At the SevenNet-l3i5+D3(BJ) (machine-learned potential) level, K4SbTaO6 (P3) (-4.5% uniaxial strain along [0001]) shows a volume per atom of 16 Å3/atom. According to MACE-MPA-0 (machine-learned potential), TaCrN2 (P3m1, No. 156) has a bulk modulus of 210 GPa. According to PBEsol, Li3Ag3PAs (P3m1, No. 156) has a formation energy of -0.3 eV/atom. According to PET-OMat-S (machine-learned potential), a sheet of Ga2TeSe (+1% biaxial strain in its plane) has a frequency of the lowest Γ-point optical mode (negative values denote imaginary frequencies) of 46.82 1/cm.